First-principles data

With r²SCAN, we obtain for the (100) surface of KAgSb2S4 in C2 (17.1 Å film) an electron affinity of 3.64 eV. Calculations on a 2D form of CdI2-type hafnium(IV) selenide (1L) with PBE yield an electron affinity of 4.93 eV.